Relaxed structures from a DFT study of these cases:
- a 2-atom W cluster on bare IrO2(110)
- a single W adatom on bare IrO2(110)
- a 3-atom W cluster on bare IrO2(110)
- a 4-atom W cluster on bare IrO2(110)
- a 5-atom W cluster on bare IrO2(110)
- a 6-atom W cluster on bare IrO2(110)

They can include metastable forms and reference structures, such as a clean host or a free molecule. Learned potentials proposed many of the starting structures, and made any amorphous part.

A slab (Ir36O72W2, net moment 0.7 μB), relaxed in r2SCAN+rVV10 with the first 36 atoms held:
110
Lattice="11.395 0 0 -4.3741 10.5221 0 0 0 27.2" pbc="T T F"
O 0 0 2
O 8.767 1.754 2
O 6.139 3.507 2
O 3.51 5.261 2
O 0.882 7.015 2
O -1.746 8.768 2
O 2.398 0.748 3.21
Ir 4.383 0.877 3.21
Ir 10.081 0.877 3.21
O 6.369 1.006 3.21
O -0.23 2.501 3.21
Ir 1.755 2.63 3.21
Ir 7.453 2.63 3.21
O 3.741 2.76 3.21
O 8.536 4.255 3.21
Ir -0.873 4.384 3.21
Ir 4.824 4.384 3.21
O 1.112 4.514 3.21
O 5.908 6.008 3.21
Ir 2.196 6.138 3.21
Ir 7.894 6.138 3.21
O -1.516 6.267 3.21
O 3.28 7.762 3.21
Ir -0.432 7.892 3.21
Ir 5.266 7.892 3.21
O 7.251 8.021 3.21
O 0.652 9.516 3.21
Ir -3.06 9.645 3.21
Ir 2.638 9.645 3.21
O 4.623 9.775 3.21
O 0 0 4.419
O 8.767 1.754 4.419
O 6.139 3.507 4.419
O 3.51 5.261 4.419
O 0.882 7.015 4.419
O -1.746 8.768 4.419
O 4.439 1.025 5.124
O 1.87 2.828 5.137
O -0.735 4.566 5.137
O 8.009 6.246 5.124
O 5.388 8.055 5.113
O 2.741 9.821 5.113
Ir 5.723 0.058 6.317
O 2.019 0.183 6.299
O -0.606 1.938 6.304
O 8.16 3.689 6.299
O 5.533 5.444 6.295
Ir 6.624 7.061 6.317
O 2.904 7.199 6.295
Ir 3.987 8.822 6.316
O 0.275 8.953 6.295
Ir 0.042 0.053 6.359
O 6.807 1.679 6.412
Ir 3.091 1.812 6.355
Ir 8.8 1.812 6.359
O 4.186 3.427 6.434
Ir 0.477 3.561 6.372
Ir 6.173 3.562 6.377
Ir -2.141 5.304 6.356
Ir 3.547 5.308 6.367
O -1.071 6.935 6.434
Ir 0.911 7.066 6.367
O 7.704 8.684 6.412
Ir -1.709 8.821 6.377
O 5.072 10.449 6.393
O 1.56 5.185 6.451
O 5.305 7.876 7.501
O 2.608 9.675 7.501
O 4.332 0.801 7.563
O 1.72 2.574 7.608
O -0.912 4.329 7.608
O 7.844 6.061 7.563
O 0.146 0.157 8.311
O 8.855 1.948 8.311
O 3.571 5.293 8.323
O 0.889 7.083 8.323
O 6.207 3.613 8.367
O -1.675 8.872 8.367
O 3.356 7.875 9.247
O 4.705 9.897 9.218
Ir 4.435 1.024 9.483
Ir 10.206 1.065 9.455
Ir 1.833 2.757 9.541
Ir -0.786 4.505 9.541
Ir 2.235 6.195 9.47
Ir 8.01 6.242 9.483
Ir 5.386 7.984 9.543
Ir 2.677 9.792 9.543
O 6.407 1.125 9.611
Ir 7.499 2.729 9.605
O 3.816 2.896 9.638
Ir 4.945 4.53 9.612
O -1.419 6.389 9.638
Ir -0.344 8.059 9.612
O 7.346 8.102 9.611
Ir -2.987 9.726 9.605
O 2.463 0.864 9.664
O -0.137 2.64 9.749
O 8.619 4.36 9.664
O 1.179 4.613 9.735
O 6.034 6.135 9.654
O 0.72 9.681 9.654
O 8.758 1.46 10.85
O 6.214 3.615 10.788
O -1.675 8.88 10.788
O 6.753 10.402 10.85
O 3.691 5.813 10.87
O 1.323 7.394 10.87
W 3.315 7.814 11.195
W 4.746 9.959 11.174

A slab (Ir36O72W2), relaxed in RPBE with the first 36 atoms held:
110
Lattice="11.395 0 0 -4.3741 10.5221 0 0 0 27.2" pbc="T T F"
O 0 0 2
O 8.767 1.754 2
O 6.139 3.507 2
O 3.51 5.261 2
O 0.882 7.015 2
O -1.746 8.768 2
O 2.398 0.748 3.21
Ir 4.383 0.877 3.21
Ir 10.081 0.877 3.21
O 6.369 1.006 3.21
O -0.23 2.501 3.21
Ir 1.755 2.63 3.21
Ir 7.453 2.63 3.21
O 3.741 2.76 3.21
O 8.536 4.255 3.21
Ir -0.873 4.384 3.21
Ir 4.824 4.384 3.21
O 1.112 4.514 3.21
O 5.908 6.008 3.21
Ir 2.196 6.138 3.21
Ir 7.894 6.138 3.21
O -1.516 6.267 3.21
O 3.28 7.762 3.21
Ir -0.432 7.892 3.21
Ir 5.266 7.892 3.21
O 7.251 8.021 3.21
O 0.652 9.516 3.21
Ir -3.06 9.645 3.21
Ir 2.638 9.645 3.21
O 4.623 9.775 3.21
O 0 0 4.419
O 8.767 1.754 4.419
O 6.139 3.507 4.419
O 3.51 5.261 4.419
O 0.882 7.015 4.419
O -1.746 8.768 4.419
O 4.251 0.703 5.196
O 1.645 2.442 5.196
O -0.939 4.221 5.176
O 7.782 5.946 5.164
O 5.131 7.714 5.164
O 2.512 9.522 5.176
O 6.748 1.577 6.375
Ir 8.739 1.709 6.444
O 4.121 3.329 6.377
Ir 0.426 3.456 6.445
Ir 6.111 3.459 6.427
O 1.494 5.083 6.375
Ir 3.477 5.217 6.427
Ir 9.188 5.213 6.404
O -1.135 6.837 6.365
Ir 0.852 6.972 6.444
Ir 6.552 6.973 6.399
O 7.632 8.592 6.359
Ir -1.77 8.727 6.432
Ir 3.915 8.732 6.404
O 5.003 10.345 6.365
Ir 1.282 10.488 6.445
Ir 6.992 10.484 6.432
O 1.958 0.088 6.521
Ir 3.041 1.711 6.464
O -0.669 1.844 6.508
O 8.104 3.594 6.486
O 5.467 5.346 6.465
O 2.836 7.109 6.486
O 0.214 8.858 6.508
O 7.929 6.115 7.624
O 5.231 7.915 7.624
O 4.415 0.924 7.741
O 1.787 2.678 7.741
O -0.823 4.454 7.692
O 2.683 9.719 7.692
O 11.362 0 8.444
O 6.063 3.34 8.436
O 3.385 5.127 8.436
O -1.734 8.737 8.444
O 8.721 1.681 8.506
O 0.832 6.944 8.506
O 5.845 5.913 9.413
O 7.201 7.945 9.439
Ir 4.718 4.224 9.628
Ir -3.072 9.628 9.637
Ir 4.319 0.791 9.739
Ir 1.701 2.537 9.739
Ir -0.901 4.271 9.671
Ir 7.872 6.026 9.736
Ir 5.171 7.828 9.736
Ir 2.544 9.576 9.671
Ir 9.987 0.771 9.794
Ir 7.426 2.56 9.789
O 8.521 4.167 9.827
Ir 2.142 6.086 9.789
O 3.205 7.715 9.827
Ir -0.493 7.764 9.794
O 2.355 0.682 9.947
O 6.304 0.933 9.884
O -0.282 2.399 9.858
O 1.07 4.426 9.884
O -1.56 6.135 9.866
O 0.578 9.429 9.858
O 4.518 9.683 9.866
O 3.669 2.652 9.972
O 8.709 1.674 11.007
O 0.831 6.931 11.007
O 6.161 3.827 11.088
O 3.797 5.404 11.088
O -2.157 8.436 11.11
O 6.872 10.015 11.11
W 5.796 5.841 11.397
W 7.254 8.025 11.416

A slab (Ir36O72W2), relaxed in PBEsol with the first 36 atoms held:
110
Lattice="11.395 0 0 -4.3741 10.5221 0 0 0 27.2" pbc="T T F"
O 0 0 2
O 8.767 1.754 2
O 6.139 3.507 2
O 3.51 5.261 2
O 0.882 7.015 2
O -1.746 8.768 2
O 2.398 0.748 3.21
Ir 4.383 0.877 3.21
Ir 10.081 0.877 3.21
O 6.369 1.006 3.21
O -0.23 2.501 3.21
Ir 1.755 2.63 3.21
Ir 7.453 2.63 3.21
O 3.741 2.76 3.21
O 8.536 4.255 3.21
Ir -0.873 4.384 3.21
Ir 4.824 4.384 3.21
O 1.112 4.514 3.21
O 5.908 6.008 3.21
Ir 2.196 6.138 3.21
Ir 7.894 6.138 3.21
O -1.516 6.267 3.21
O 3.28 7.762 3.21
Ir -0.432 7.892 3.21
Ir 5.266 7.892 3.21
O 7.251 8.021 3.21
O 0.652 9.516 3.21
Ir -3.06 9.645 3.21
Ir 2.638 9.645 3.21
O 4.623 9.775 3.21
O 0 0 4.419
O 8.767 1.754 4.419
O 6.139 3.507 4.419
O 3.51 5.261 4.419
O 0.882 7.015 4.419
O -1.746 8.768 4.419
O 4.236 0.68 5.149
O 1.63 2.419 5.149
O -0.955 4.198 5.134
O 7.767 5.928 5.125
O 5.121 7.694 5.125
O 2.498 9.498 5.134
O 6.744 1.568 6.295
O 4.114 3.32 6.299
O 1.488 5.075 6.295
Ir 9.182 5.197 6.32
O -1.14 6.827 6.291
Ir 6.542 6.959 6.319
O 7.625 8.582 6.29
Ir 3.902 8.72 6.32
O 4.996 10.336 6.291
Ir 3.032 1.697 6.373
Ir 8.731 1.695 6.38
O -0.679 1.828 6.443
Ir 0.417 3.443 6.357
Ir 6.103 3.445 6.361
O 8.094 3.576 6.423
Ir 3.466 5.204 6.361
O 5.455 5.329 6.4
Ir 0.842 6.959 6.38
O 2.824 7.093 6.423
Ir -1.778 8.713 6.368
O 0.203 8.843 6.443
Ir 1.274 10.475 6.357
Ir 6.982 10.471 6.368
O 1.947 0.072 6.458
O 7.93 6.112 7.503
O 5.228 7.914 7.503
O 4.42 0.934 7.602
O 1.794 2.686 7.602
O -0.817 4.459 7.56
O 2.685 9.725 7.56
O 6.048 3.311 8.314
O 3.364 5.102 8.314
O -1.751 8.704 8.326
O 6.964 10.493 8.326
O 8.702 1.65 8.37
O 0.812 6.915 8.37
O 5.825 5.884 9.21
O 7.174 7.905 9.235
Ir 4.293 0.754 9.55
Ir 1.676 2.5 9.55
Ir -0.921 4.23 9.496
Ir 4.697 4.192 9.458
Ir 7.857 5.984 9.537
Ir 5.138 7.799 9.537
Ir 2.514 9.542 9.495
Ir -3.098 9.588 9.472
Ir 9.963 0.728 9.613
Ir 7.402 2.53 9.606
O 8.505 4.133 9.636
Ir 2.123 6.052 9.606
Ir -0.524 7.726 9.613
O 3.18 7.686 9.635
O 2.332 0.648 9.744
O 6.277 0.898 9.687
O -0.299 2.363 9.673
O 1.048 4.387 9.687
O -1.583 6.093 9.671
O 0.552 9.399 9.673
O 4.488 9.645 9.671
O 3.645 2.616 9.752
O 8.685 1.638 10.783
O 6.146 3.778 10.821
O 3.758 5.372 10.821
O 0.807 6.894 10.782
O -2.175 8.388 10.845
O 6.834 9.979 10.845
W 5.791 5.832 11.165
W 7.211 7.96 11.183

A slab (Ir36O72W3, net moment 0.9 μB), relaxed in r2SCAN+rVV10 with the first 36 atoms held:
111
Lattice="11.395 0 0 -4.3741 10.5221 0 0 0 27.2" pbc="T T F"
O 0 0 2
O 8.767 1.754 2
O 6.139 3.507 2
O 3.51 5.261 2
O 0.882 7.015 2
O -1.746 8.768 2
O 2.398 0.748 3.21
Ir 4.383 0.877 3.21
Ir 10.081 0.877 3.21
O 6.369 1.006 3.21
O -0.23 2.501 3.21
Ir 1.755 2.63 3.21
Ir 7.453 2.63 3.21
O 3.741 2.76 3.21
O 8.536 4.255 3.21
Ir -0.873 4.384 3.21
Ir 4.824 4.384 3.21
O 1.112 4.514 3.21
O 5.908 6.008 3.21
Ir 2.196 6.138 3.21
Ir 7.894 6.138 3.21
O -1.516 6.267 3.21
O 3.28 7.762 3.21
Ir -0.432 7.892 3.21
Ir 5.266 7.892 3.21
O 7.251 8.021 3.21
O 0.652 9.516 3.21
Ir -3.06 9.645 3.21
Ir 2.638 9.645 3.21
O 4.623 9.775 3.21
O 0 0 4.419
O 8.767 1.754 4.419
O 6.139 3.507 4.419
O 3.51 5.261 4.419
O 0.882 7.015 4.419
O -1.746 8.768 4.419
O 4.41 0.847 5.122
O 1.779 2.641 5.115
O -0.876 4.405 5.116
O 7.856 6.151 5.122
O 5.22 7.851 5.136
O 2.618 9.588 5.137
O 1.986 0.125 6.347
O 6.781 1.614 6.346
Ir 3.077 1.743 6.313
O -0.646 1.878 6.348
Ir 0.44 3.505 6.317
O 8.119 3.635 6.348
O 1.522 5.128 6.336
Ir 9.195 5.263 6.314
O 7.654 8.636 6.347
Ir 8.759 1.746 6.36
O 4.154 3.369 6.358
Ir 6.139 3.499 6.37
Ir 3.508 5.256 6.377
O 5.491 5.386 6.387
O -1.112 6.882 6.358
Ir 0.879 7.01 6.376
Ir 6.561 7.018 6.352
O 2.863 7.137 6.396
Ir -1.753 8.766 6.37
Ir 3.946 8.76 6.375
O 0.237 8.891 6.388
O 5.03 10.384 6.364
Ir 1.334 10.506 6.353
Ir 7.017 10.513 6.36
O 4.395 0.884 7.55
O 1.772 2.571 7.501
O -0.936 4.373 7.503
O 7.896 6.152 7.548
O 5.284 7.924 7.609
O 2.659 9.674 7.61
O 8.692 1.689 8.321
O 3.552 5.29 8.347
O 0.891 7.057 8.345
O 6.992 10.431 8.323
O 6.157 3.487 8.353
O -1.767 8.783 8.354
O 1.111 4.504 9.093
O -0.231 2.495 9.261
Ir 10.024 0.794 9.468
Ir 4.4 0.852 9.468
Ir 1.774 2.64 9.52
Ir -0.858 4.408 9.517
Ir 2.181 6.116 9.519
Ir 7.868 6.142 9.466
Ir 5.241 7.869 9.55
O 2.43 0.739 9.618
O 3.771 2.726 9.608
Ir 7.455 2.655 9.61
Ir 4.858 4.345 9.592
O 8.523 4.28 9.614
O 5.904 5.994 9.631
O -1.557 6.278 9.598
Ir -0.482 7.9 9.592
O 0.641 9.503 9.635
Ir 2.627 9.613 9.551
Ir -3.037 9.655 9.611
O 6.378 0.991 9.66
O 7.234 8.022 9.656
O 3.263 7.738 9.758
O 4.595 9.731 9.782
O 6.145 3.496 10.787
O -1.761 8.76 10.789
O 0.08 0.377 10.931
O 9.065 1.963 10.934
O 3.338 5.048 10.91
O 0.72 6.71 10.891
W -0.377 2.299 11.206
W 2.04 3.839 11.683
W 0.072 5.092 11.736

A slab (Ir36O72W3, net moment 1.5 μB), relaxed in r2SCAN+rVV10 with the first 36 atoms held:
111
Lattice="11.395 0 0 -4.3741 10.5221 0 0 0 27.2" pbc="T T F"
O 0 0 2
O 8.767 1.754 2
O 6.139 3.507 2
O 3.51 5.261 2
O 0.882 7.015 2
O -1.746 8.768 2
O 2.398 0.748 3.21
Ir 4.383 0.877 3.21
Ir 10.081 0.877 3.21
O 6.369 1.006 3.21
O -0.23 2.501 3.21
Ir 1.755 2.63 3.21
Ir 7.453 2.63 3.21
O 3.741 2.76 3.21
O 8.536 4.255 3.21
Ir -0.873 4.384 3.21
Ir 4.824 4.384 3.21
O 1.112 4.514 3.21
O 5.908 6.008 3.21
Ir 2.196 6.138 3.21
Ir 7.894 6.138 3.21
O -1.516 6.267 3.21
O 3.28 7.762 3.21
Ir -0.432 7.892 3.21
Ir 5.266 7.892 3.21
O 7.251 8.021 3.21
O 0.652 9.516 3.21
Ir -3.06 9.645 3.21
Ir 2.638 9.645 3.21
O 4.623 9.775 3.21
O 0 0 4.419
O 8.767 1.754 4.419
O 6.139 3.507 4.419
O 3.51 5.261 4.419
O 0.882 7.015 4.419
O -1.746 8.768 4.419
O 4.489 0.969 5.123
O 1.847 2.74 5.116
O -0.803 4.51 5.108
O 7.933 6.275 5.118
O 5.358 8.061 5.137
O 2.761 9.798 5.137
O 2.016 0.171 6.321
Ir 3.105 1.785 6.319
O -0.614 1.93 6.321
Ir 0.472 3.549 6.311
O 8.153 3.68 6.314
Ir -2.174 5.312 6.3
O 5.522 5.437 6.296
O 2.901 7.19 6.315
O 0.275 8.935 6.301
Ir 0.027 0.046 6.381
Ir 5.741 0.03 6.353
O 6.81 1.663 6.437
Ir 8.796 1.792 6.383
O 4.186 3.414 6.395
Ir 6.166 3.551 6.369
O 1.559 5.175 6.378
Ir 3.546 5.304 6.354
O -1.081 6.929 6.385
Ir 0.913 7.059 6.355
Ir 6.593 7.069 6.352
O 7.689 8.685 6.44
Ir -1.713 8.809 6.37
Ir 3.982 8.813 6.376
O 5.066 10.436 6.451
O 4.343 0.802 7.549
O 1.801 2.635 7.512
O -0.886 4.448 7.476
O 7.851 6.081 7.544
O 5.237 7.843 7.611
O 2.608 9.595 7.61
O 6.199 3.629 8.348
O 3.642 5.398 8.31
O 0.969 7.177 8.317
O 0.042 0.061 8.377
O 8.775 1.778 8.377
O -1.667 8.833 8.351
O 1.174 4.598 9.231
O -0.213 2.609 9.347
Ir 4.474 0.941 9.463
Ir 1.829 2.675 9.523
Ir -0.852 4.55 9.469
Ir 7.915 6.247 9.462
Ir 2.307 6.287 9.46
Ir 5.327 7.974 9.549
Ir 2.712 9.73 9.548
O 2.505 0.806 9.621
Ir 10.11 0.905 9.575
O 6.423 1.084 9.611
Ir 7.457 2.727 9.604
O 3.82 2.802 9.569
Ir 4.878 4.43 9.598
O 8.552 4.374 9.619
O -1.505 6.385 9.577
Ir -0.389 7.968 9.604
O 7.313 8.11 9.628
Ir -2.946 9.706 9.607
O 5.951 6.083 9.662
O 0.724 9.588 9.665
O 3.358 7.866 9.79
O 4.684 9.824 9.773
O 6.154 3.569 10.787
O -1.669 8.838 10.793
O 0.278 0.317 10.935
O 3.281 5.109 10.924
O 0.866 6.689 10.933
O 8.753 1.795 10.983
W -1.029 2.869 11.208
W 1.351 4.761 11.187
W 0.99 1.911 11.809

A slab (Ir36O72W3, net moment 0.6 μB), relaxed in r2SCAN+rVV10 with the first 36 atoms held:
111
Lattice="11.395 0 0 -4.3741 10.5221 0 0 0 27.2" pbc="T T F"
O 0 0 2
O 8.767 1.754 2
O 6.139 3.507 2
O 3.51 5.261 2
O 0.882 7.015 2
O -1.746 8.768 2
O 2.398 0.748 3.21
Ir 4.383 0.877 3.21
Ir 10.081 0.877 3.21
O 6.369 1.006 3.21
O -0.23 2.501 3.21
Ir 1.755 2.63 3.21
Ir 7.453 2.63 3.21
O 3.741 2.76 3.21
O 8.536 4.255 3.21
Ir -0.873 4.384 3.21
Ir 4.824 4.384 3.21
O 1.112 4.514 3.21
O 5.908 6.008 3.21
Ir 2.196 6.138 3.21
Ir 7.894 6.138 3.21
O -1.516 6.267 3.21
O 3.28 7.762 3.21
Ir -0.432 7.892 3.21
Ir 5.266 7.892 3.21
O 7.251 8.021 3.21
O 0.652 9.516 3.21
Ir -3.06 9.645 3.21
Ir 2.638 9.645 3.21
O 4.623 9.775 3.21
O 0 0 4.419
O 8.767 1.754 4.419
O 6.139 3.507 4.419
O 3.51 5.261 4.419
O 0.882 7.015 4.419
O -1.746 8.768 4.419
O 4.278 0.791 5.121
O 1.635 2.481 5.135
O -0.965 4.214 5.135
O 7.853 6.006 5.121
O 5.186 7.747 5.113
O 2.532 9.512 5.113
O 6.753 1.581 6.295
O 4.124 3.342 6.32
O 1.497 5.091 6.321
O -1.126 6.844 6.32
Ir 6.564 6.967 6.312
O 7.635 8.597 6.295
Ir 3.92 8.722 6.314
O 5.005 10.347 6.307
Ir 1.285 10.489 6.312
O 1.957 0.094 6.412
Ir 3.029 1.726 6.352
Ir 8.739 1.716 6.363
O -0.669 1.843 6.438
Ir 0.416 3.469 6.373
Ir 6.116 3.462 6.37
O 8.102 3.596 6.414
Ir 3.483 5.22 6.369
Ir 9.198 5.213 6.351
O 5.479 5.347 6.407
Ir 0.855 6.974 6.37
O 2.839 7.101 6.366
Ir -1.779 8.73 6.369
O 0.206 8.865 6.407
Ir 6.997 10.482 6.362
O 7.949 6.21 7.548
O 5.311 7.873 7.504
O 2.601 9.678 7.5
O 4.427 0.952 7.55
O 1.785 2.675 7.609
O -0.843 4.429 7.608
O 8.725 1.738 8.325
O 6.096 3.394 8.349
O 3.437 5.121 8.336
O 0.776 6.89 8.339
O -1.831 8.692 8.348
O 7.025 10.481 8.324
O 3.213 7.668 9.068
O 4.552 9.674 9.276
Ir 4.29 0.788 9.462
Ir 10.063 0.847 9.473
Ir 1.69 2.551 9.545
Ir -0.922 4.294 9.543
Ir 7.846 6.02 9.459
Ir 2.141 6.055 9.51
Ir 5.181 7.761 9.511
Ir 2.547 9.53 9.516
O 2.314 0.656 9.631
O 6.262 0.905 9.637
Ir 7.355 2.51 9.607
O 3.681 2.664 9.645
O 8.484 4.143 9.627
Ir 4.802 4.265 9.583
O 5.878 5.886 9.565
O -1.585 6.174 9.641
Ir -0.539 7.822 9.584
O 7.193 7.885 9.633
O 0.547 9.44 9.577
Ir -3.135 9.509 9.606
O -0.273 2.437 9.756
O 1.059 4.432 9.759
O 6.089 3.422 10.781
O -1.814 8.684 10.78
O 8.614 1.264 10.935
O 3.601 5.447 10.882
O 0.972 7.113 10.903
O 6.647 10.201 10.942
W 4.695 9.864 11.217
W 4.246 7.068 11.722
W 2.277 8.319 11.668

A slab (Ir36O72W3, net moment 1.2 μB), relaxed in r2SCAN+rVV10 with the first 36 atoms held:
111
Lattice="11.395 0 0 -4.3741 10.5221 0 0 0 27.2" pbc="T T F"
O 0 0 2
O 8.767 1.754 2
O 6.139 3.507 2
O 3.51 5.261 2
O 0.882 7.015 2
O -1.746 8.768 2
O 2.398 0.748 3.21
Ir 4.383 0.877 3.21
Ir 10.081 0.877 3.21
O 6.369 1.006 3.21
O -0.23 2.501 3.21
Ir 1.755 2.63 3.21
Ir 7.453 2.63 3.21
O 3.741 2.76 3.21
O 8.536 4.255 3.21
Ir -0.873 4.384 3.21
Ir 4.824 4.384 3.21
O 1.112 4.514 3.21
O 5.908 6.008 3.21
Ir 2.196 6.138 3.21
Ir 7.894 6.138 3.21
O -1.516 6.267 3.21
O 3.28 7.762 3.21
Ir -0.432 7.892 3.21
Ir 5.266 7.892 3.21
O 7.251 8.021 3.21
O 0.652 9.516 3.21
Ir -3.06 9.645 3.21
Ir 2.638 9.645 3.21
O 4.623 9.775 3.21
O 0 0 4.419
O 8.767 1.754 4.419
O 6.139 3.507 4.419
O 3.51 5.261 4.419
O 0.882 7.015 4.419
O -1.746 8.768 4.419
O 4.49 0.971 5.123
O 1.854 2.752 5.115
O -0.795 4.52 5.106
O 7.933 6.278 5.117
O 5.364 8.073 5.136
O 2.771 9.81 5.136
O 2.014 0.169 6.322
Ir 3.104 1.783 6.317
O -0.614 1.928 6.322
Ir 0.47 3.546 6.31
O 8.152 3.678 6.312
Ir -2.176 5.309 6.298
O 5.521 5.434 6.295
O 2.9 7.187 6.314
O 0.273 8.933 6.301
Ir 0.025 0.043 6.38
Ir 5.739 0.026 6.351
O 6.808 1.66 6.435
Ir 8.794 1.789 6.383
O 4.184 3.41 6.392
Ir 6.164 3.548 6.368
O 1.556 5.17 6.375
Ir 3.544 5.301 6.354
O -1.084 6.926 6.383
Ir 0.911 7.056 6.354
Ir 6.59 7.066 6.35
O 7.686 8.681 6.437
Ir -1.715 8.806 6.37
Ir 3.98 8.81 6.375
O 5.064 10.432 6.446
O 4.328 0.78 7.549
O 1.802 2.634 7.514
O -0.891 4.443 7.475
O 7.837 6.061 7.543
O 5.228 7.829 7.61
O 2.599 9.582 7.609
O 6.197 3.623 8.346
O 3.638 5.391 8.309
O 0.965 7.171 8.316
O -1.673 8.825 8.349
O 0.04 0.056 8.376
O 8.773 1.774 8.375
O 1.17 4.594 9.229
O -0.217 2.604 9.343
Ir 4.471 0.936 9.459
Ir 1.825 2.67 9.522
Ir -0.855 4.546 9.468
Ir 7.912 6.242 9.458
Ir 2.304 6.281 9.459
Ir 5.324 7.97 9.547
Ir 2.71 9.725 9.545
O 2.502 0.801 9.624
Ir 10.107 0.9 9.572
O 6.42 1.08 9.602
Ir 7.454 2.722 9.602
O 3.816 2.798 9.564
Ir 4.875 4.425 9.595
O 8.549 4.369 9.622
O -1.508 6.381 9.573
Ir -0.393 7.964 9.602
O 7.31 8.104 9.619
Ir -2.95 9.701 9.605
O 5.948 6.077 9.661
O 0.72 9.583 9.663
O 3.354 7.862 9.788
O 4.681 9.819 9.771
O 6.149 3.562 10.784
O -1.674 8.831 10.79
O 0.277 0.315 10.931
O 3.279 5.105 10.925
O 0.865 6.684 10.931
O 8.751 1.79 10.982
W -1.03 2.864 11.204
W 1.349 4.755 11.184
W 0.99 1.907 11.807

A slab (Ir36O72W3, net moment 3.2 μB), relaxed in r2SCAN+rVV10 with the first 36 atoms held:
111
Lattice="11.395 0 0 -4.3741 10.5221 0 0 0 27.2" pbc="T T F"
O 0 0 2
O 8.767 1.754 2
O 6.139 3.507 2
O 3.51 5.261 2
O 0.882 7.015 2
O -1.746 8.768 2
O 2.398 0.748 3.21
Ir 4.383 0.877 3.21
Ir 10.081 0.877 3.21
O 6.369 1.006 3.21
O -0.23 2.501 3.21
Ir 1.755 2.63 3.21
Ir 7.453 2.63 3.21
O 3.741 2.76 3.21
O 8.536 4.255 3.21
Ir -0.873 4.384 3.21
Ir 4.824 4.384 3.21
O 1.112 4.514 3.21
O 5.908 6.008 3.21
Ir 2.196 6.138 3.21
Ir 7.894 6.138 3.21
O -1.516 6.267 3.21
O 3.28 7.762 3.21
Ir -0.432 7.892 3.21
Ir 5.266 7.892 3.21
O 7.251 8.021 3.21
O 0.652 9.516 3.21
Ir -3.06 9.645 3.21
Ir 2.638 9.645 3.21
O 4.623 9.775 3.21
O 0 0 4.419
O 8.767 1.754 4.419
O 6.139 3.507 4.419
O 3.51 5.261 4.419
O 0.882 7.015 4.419
O -1.746 8.768 4.419
O 4.469 1.023 5.114
O 1.791 2.757 5.123
O -0.77 4.568 5.139
O 8.024 6.304 5.139
O 5.368 7.973 5.123
O 2.739 9.78 5.114
Ir 5.726 0.042 6.317
O 2.012 0.174 6.302
Ir 3.083 1.803 6.313
O -0.618 1.926 6.308
O 8.154 3.682 6.312
O 5.526 5.429 6.308
O 2.899 7.186 6.302
Ir 3.992 8.8 6.313
O 0.268 8.94 6.295
Ir 0.029 0.042 6.377
O 6.812 1.67 6.371
Ir 8.801 1.795 6.358
O 4.17 3.421 6.403
Ir 0.454 3.556 6.358
Ir 6.164 3.554 6.358
O 1.552 5.169 6.425
Ir -2.159 5.304 6.377
Ir 3.538 5.304 6.377
O -1.075 6.928 6.442
Ir 0.912 7.05 6.366
Ir 6.62 7.045 6.358
O 7.688 8.678 6.425
Ir -1.725 8.81 6.366
O 5.069 10.424 6.403
O 4.339 0.91 7.497
O 2.685 9.617 7.497
O 1.696 2.542 7.561
O -0.905 4.329 7.613
O 7.855 6.087 7.613
O 5.206 7.803 7.561
O 8.901 1.888 8.311
O 6.211 3.684 8.311
O 0.931 7.021 8.322
O -1.759 8.815 8.322
O 0.056 0.083 8.372
O 3.565 5.345 8.372
O 6.442 1.116 9.122
O 0.706 9.597 9.155
Ir 7.554 2.783 9.442
Ir 4.464 0.962 9.508
Ir 1.821 2.733 9.482
Ir -0.806 4.483 9.546
Ir 7.96 6.237 9.546
Ir -0.402 7.936 9.454
Ir 5.336 7.991 9.482
Ir 2.685 9.753 9.508
Ir 10.143 0.932 9.61
O 3.791 2.84 9.619
Ir 4.852 4.463 9.61
O 1.185 4.611 9.628
Ir 2.302 6.255 9.615
O 7.313 8.125 9.628
Ir -2.992 9.787 9.615
O 4.678 9.852 9.619
O 2.475 0.865 9.656
O -0.163 2.587 9.66
O 5.962 6.104 9.66
O 3.36 7.878 9.656
O 8.614 4.371 9.777
O -1.465 6.344 9.756
O 0.057 0.086 10.795
O 3.569 5.347 10.795
O 8.498 1.62 10.873
O 6.118 3.208 10.873
O 1.035 7.513 10.888
O -1.345 9.1 10.888
W 6.539 1.262 11.258
W 0.612 9.456 11.275
W 5.768 0.105 13.258
